Task: estimate the EAM (force field) result for Fe$_{7}$Pd (Im$\bar{3}$m).
Answer: volume 12 Å³/atom

Task: estimate the PBEsol result for Ca$_{2}$BiNbO$_{6}$ (P4/mmm).
Answer: volume 15 Å³/atom